Calculated properties

DFT-PBEsol gives Ruddlesden-Popper Ba2PbO4 (remark: without LO-TO splitting) an ω_max(Γ) of 557 cm^-1.
DFT-HSE06 predicts that a 2D sheet of MgCl2 has a theoretical band-gap energy of 7.30 eV.
DFT-PBE gives orthorhombic MnNiGe an electronic density of states near the Fermi level (within about 0.4 eV) of 0.498 states/eV per atom, a spin polarization near E_F of -32.91 % and a highest spin magnetic moment among all atomic sites of 2.996 μ_B.
DFT-PBE predicts that SnGeSeTe (No. 160) has a C13 of 19.81 GPa, a C33 of 34.50 GPa, a C44 of 23.61 GPa, a ν_VRH of 0.232, a polycrystalline P-wave velocity of 3.209 km s⁻¹ and an isotropic aggregate V_S of 1.897 km s⁻¹.
PBE0@PBE gives Y3AlO6 (Cm) (at 4 GPa) a theoretical band-gap energy of 6.34 eV.
DFT-PBE gives ordered In0.5Al0.5N (No. 156) ((11-20)-plane biaxial strain: -1%) an atomic volume of 13.2 Å^3/atom.
DFT-PBEsol gives WMo4 (Fmmm) (+5.4% shear strain between [001] and [010]) an electronic density of states near the Fermi level (within about 0.2 eV) of 0.615 states/eV per atom, a strain-induced change in total energy of 21.73 meV/atom and a shearing stress (τ) of 8.336 GPa.
DFT-r2SCAN predicts that ordered Ga0.25Al0.75N (No. 156) has a conduction-band effective mass of 0.28 mₑ.
mBJ predicts that GeSi2N4 (No. 11) has a theoretical band-gap energy of 4.82 eV.
DFT (LDA) gives NaLiNb2O6 (R3) an E_f of -2.89 eV per atom.
PET-OMat-S (machine-learned potential) gives Co2Ni2Al3 (No. 166) an E_f of -0.12 eV per atom.
DFT (LDA) predicts that HfZr2SnO8 (No. 21) (remark: doubtful: it includes the strain energy of another functional's geometry) has an E_f of -3.32 eV per atom.